{"compound": "(110)-oriented copper with 11.2 × 10¹⁴ sulfur atoms/cm² added to its bare surface", "system": "recoil ejection of S from the surface, kick along the outward normal to the S atom, which has 4 S-Cu bonds to the surface and is outermost, 0.72 nm² cell at 0 K", "method": "DFT (r2SCAN)", "remark": "this method missed its lab check on differences between elements' cohesive energies", "vertical dissociation energy for removing a neutral sulfur atom at fixed geometry [eV]": 5.50}
{"compound": "amorphous phase of In-Ga-Zn-O with 3:2:1 cation stoichiometry", "system": "O atom (neighbours Ga at 1.86 Å (which has 4 O), Zn at 2.10 Å (5 O), In at 2.13 Å (6 O), In at 2.44 Å (5 O)), defect-free, quenched sample 2, 1 eV broadening, energy scale calibrated to ZnO's measured peak", "method": "r2SCAN with half a core hole", "remark": "such values missed their lab check; a learned potential made the glass", "O K-edge XANES onset energy at σ = 0.25 Mb [eV]": 532.12, "O K-edge absorption centroid position in the 528–548 eV window [eV]": 538.60, "O K-edge XANES peak energy (peak 1 of 3) [eV]": 534.8, "O K-edge NEXAFS peak energy (2nd peak out of 3) [eV]": 537.2, "photon energy at the 3rd of 3 O K-edge absorption maxima [eV]": 539.2}
{"compound": "Li+Sc co-substituted rocksalt ZnO (cation-site fractions: 4.17% Li, 4.17% Sc)", "system": "stress-free, one quasi-random Zn44Li2Sc2O48 cell", "method": "DFT (LDA)", "remark": "the same calculation in r2SCAN+rVV10 missed its lab check", "relative energy (wurtzite phase = 0) [meV per formula unit]": 160.2}
{"compound": "amorphous phase of In-Ga-Zn-O with 2:1:2 cation stoichiometry", "system": "Zn atom (neighbours O at 1.93, 1.95 and 1.99 Å; H at 1.65 Å; nearest metal Zn at 2.73 Å; 1.65 Å from the defect) at an O vacancy holding one H (charge -1; as H on metal; the missing O was bonded to 2 In and 2 Zn; nearest metals In at 2.0 Å, Zn at 2.0 Å, In at 2.1 Å, Zn at 2.3 Å and Ga at 3.4 Å)", "method": "LAK on r2SCAN geometries", "remark": "such values missed their lab check; a learned potential made the glass; it may ionize in a larger cell; metals trap two of the electrons, and in HSE06 such forms are almost never as stable as charge +1", "zinc-67 quadrupolar coupling C_Q [MHz]": 14.1, "asymmetry parameter η of the electric field gradient tensor": 0.71}
{"compound": "AlAs", "space_group": "F-43m", "system": "under a constant hydrostatic tension of 2 GPa, in tension along [100], other stresses relaxed, stress and strain counted from the hydrostatic state", "method": "DFT (r2SCAN)", "deformation enthalpy at 30% elongation [meV/atom]": 538.7, "deformation enthalpy at 32.5% elongation [meV/atom]": 618.9, "deformation enthalpy at 35% elongation [meV/atom]": 699.4, "deformation enthalpy at 37.5% elongation [meV/atom]": 779.3, "deformation enthalpy at 40% elongation [meV/atom]": 856.5}
{"compound": "non-crystalline Ga-Zn oxide of metal composition Ga:Zn = 1:2", "system": "O atom (bonded to 1 Ga and 3 Zn; 3.90 Å from the defect) at interstitial H (charge -1; as a hydroxyl; nearest metals Zn at 2.5 Å, Ga at 2.5 Å, Zn at 2.6 Å, Zn at 2.7 Å and Zn at 3.0 Å)", "method": "DFT (r2SCAN)", "remark": "such values missed their lab check; a learned potential made the glass; metals trap two of the electrons, and in HSE06 such forms are almost never as stable as charge +1; includes a lasting rearrangement of the glass", "C_Q(¹⁷O) [MHz]": 3.29, "asymmetry parameter η of the electric field gradient tensor": 0.39}
{"compound": "HfO2(-111) (monoclinic, hydroxylated, terminal OH 2.3/nm², bridging OH 2.3/nm²)", "system": "gain peak (mostly the O-H stretch of hydrogen-bonded OH bonded to two Hf) in the infrared difference spectrum (after less before, reacting groups only, field normal to the surface, 20 cm-1 line width) of the step OH* + MeSO3H → O3SMe* + H2O, 1.3 nm² cell", "method": "r2SCAN+rVV10", "remark": "such values missed their lab check in r2SCAN+rVV10; the product may have lower forms", "ω_harm [1/cm]": 3719}
{"compound": "single F atom inserted into amorphous W36Si14N50", "system": "in one cell, at the highest saddle of the easiest endless path, with nearby atoms Si 1.92, W 2.13, N 2.16 Å away", "method": "DFT (r2SCAN)", "remark": "a learned potential made the glass", "F net atomic charge (Bader partitioning) [e]": -0.81, "estimated partial volume per F atom [Å^3]": 7.4, "change in supercell magnetic moment upon F insertion [Bohr magnetons]": 0.07, "largest displacement of any host atom (here N) [Å]": 0.56}